First-principles data

| Compound | Case | Method | Remark | Result |
|---|---|---|---|---|
| pristine (0001) facet of β-phase Si3N4 | C atom (in C6H17N2Si; bonded to 3 H and N; C-N 1.50 Å; one of 3 alike) of reacted SiMe2(NMe2)2 (split into C6H17N2Si (on N and Si) and H (on N)), 0.67 nm⁻² coverage | HSE06 ΔSCF on r2SCAN+rVV10 geometries | not checked against measurements; the surface is metastable, as it has a lower form; other products may be lower | core-level C 1s binding-energy shift (relative to C bonded to 3 H and N in gaseous SiMe2(NMe2)2) 0.63 eV |
| reaction ZrCpCl2* → ZrCl2* + (Cp)* on Al-terminated D023-ZrAl3(110) | - | harmonic transition-state theory on optB88-vdW//rev-vdW-DF2 | the same calculation in rev-vdW-DF2 missed its lab check on barriers; only an estimate, as no saddle converged | log10 of the forward rate constant in s⁻¹ (200 °C) -2.6; log10 of the forward rate constant in s⁻¹ (300 °C) 0.3; log10 of the forward rate constant in s⁻¹ (400 °C) 2.3; log10 of the backward rate constant in s⁻¹ (300 °C, per site at unit coverages) 5.7 |
| gaseous Cu(acac)(thf) | name: (acetylacetonato)(tetrahydrofuran)copper | binary-encounter-Bethe (BEB) theory on G0W0 levels//ωB97X-D3(BJ) | not checked against measurements | total electron-impact ionization cross section at 50 eV 30.7 Å²; total electron-impact ionization cross section at 70 eV 33.3 Å²; total electron-impact ionization cross section at 100 eV 33.3 Å²; total electron-impact ionization cross section at 200 eV 28.0 Å²; total electron-impact ionization cross section at 500 eV 17.4 Å²; total electron-impact ionization cross section at 1000 eV 10.9 Å² |
| amorphous 1:4:1 indium-gallium-zinc oxide | O atom (bonded to 2 In and 2 Ga at 1.88 to 2.58 Å), defect-free, melt-quenched sample 7 | HSE06 on r2SCAN geometries | such values missed their lab check; a learned potential made the glass | quadrupole coupling C_Q of ¹⁷O 4.71 MHz |
| a free-standing (111) film of 5 cation layers cut from cubic (fluorite, Fm-3m) CeO2 | with 3 NH3 taken up on each face per 51 Å² cell | r2SCAN+rVV10 | not checked against measurements; some molecules are loosely bound and turn easily; sensitive to the arrangement of H; the k-mesh can miss a band edge | ionisation energy (mean of both faces) 5.14 eV; electron affinity (mean of both faces) 3.02 eV; computed band gap (counting any surface states) 2.1 eV |
| reactant complex of the gas-phase abstraction MoH2(EtCp)2 + OH → MoH2(cyclo[C(CHCH3)CHCHCHCH])(EtCp) + H2O | doublet spin state | ωB97X-D3(BJ) | - | entropy at 298 K and 1 bar relative to the separated reactants -136.7 J/(mol K); Mo-O distance (additional bond between the two reactants) 2.01 Å; Mo-O Mayer bond order (additional bond between the two reactants) 0.92; total Hirshfeld charge on the first reactant's atoms 0.25 e; net spin population on the first reactant's atoms 1.00 |
| non-crystalline SiO2 carrying 4.1 fluorine atoms per nm² of surface | C atom (bonded to 3 H and O) of intact adsorbed Hf(MeCp)2Me(OMe), 0.69 nm⁻² coverage | r2SCAN ΔSCF on r2SCAN+rVV10 geometries | its lab check passed, but had no case like this; one small patch, and a learned potential made the glass; the surface is metastable, as it has a lower form; partly dissociated, with a bond stretched by over 18% | core-level C 1s binding energy (from the vacuum level of the adsorbate-free surface, calibrated to one measured line) 292.22 eV |
| gaseous BMe2(dmp) | name: (3-dimethylaminopropyl)dimethylborane | binary-encounter-Bethe (BEB) theory on G0W0 levels//ωB97X-D3(BJ) | this method missed its lab check | peak total electron-impact ionization cross section 26.1 Å² |
| Mg_Al at the Al-terminated θ-CuAl2(001)/TiN(001) coincidence interface | 0.72 nm² of interface per solute atom, surface cell ratio 1:4, relative rotation 0°, residual TiN strain 0.3% / 0.3% | RPBE | not checked against measurements; an idealized interface, with no sites tried inside the TiN | segregation energy from a substitutional site in bulk CuAl2 (negative if bound) (most stable site) -0.08 eV |
| ferroelectric orthorhombic HfO2 | nitrogen-nitrogen pair (N_O–N_O), charge +3, spin 1/2, on the O site with 3 Hf at a mean 2.10 Å and the O site with 4 Hf at a mean 2.18 Å, about C1 symmetry, nucleus: Hf with 5 O at 1.96 to 2.16 Å and 2 N at 2.24 to 2.40 Å, 2.4 Å from the atom with the most spin | hybrid DFT (HSE06) | the electron may be partly the host's own; the isotropic part lacks core polarization | principal ¹⁷⁷Hf hyperfine value (smallest in size) -4.48 MHz; principal ¹⁷⁷Hf hyperfine value (middle in size) -25.2 MHz; principal ¹⁷⁷Hf hyperfine value (largest in size) -26.1 MHz |
| clean Al(110) surface after addition of 4.4 O/nm² | recoil ejection of O from the surface, 10.63 eV O recoil perpendicular to and away from the surface, outermost site, 2 O–Al surface bonds, cell area 0.90 nm², 0 K, one run | r2SCAN molecular dynamics | - | magnetic moment within the O's atomic spheres (at 62.41 fs) 1.25 μB; magnetic moment within the O's atomic spheres (at 79.08 fs) 1.29 μB; magnetic moment within the O's atomic spheres (at 100.08 fs) 1.33 μB |
| shorted metal-ferroelectric-metal structure of Pca2_1 Hf0.5Zr0.5O2(001) with Ti-terminated TiN(111) as top and bottom electrodes | 8 cation planes thick, ordered alloy, rock-salt TiN strained to fit the film, abrupt single-domain model, polarization counted from cubic fluorite, with 1 O removed for each outermost cation at its top interface, at the top electrode | PBEsol on r2SCAN+rVV10 geometries | the same calculation in r2SCAN+rVV10 missed its lab check; a band edge is near the Fermi level in r2SCAN+rVV10, so carriers may spill into the film; electrons in the film probably pin an interface's barrier; includes any change in the interface's bonding | change in the electron barrier on polarization switching (pointing away from the electrode minus toward it) 0.81 eV |